1. Ti6CoIr [Pm-3]: r²SCAN net magnetic moment 0.3 μB per atom
2. HgZn2S3 (1 3 2) surface [Fdd2]: r²SCAN surface energy 0.4 J/m²
3. Sc2Pd4PbGe [P4/mmm]: r²SCAN formation energy -0.7 eV per atom
4. Tl3Ge3S2 [P-3m1]: HSE06 calculated band gap 0.4 eV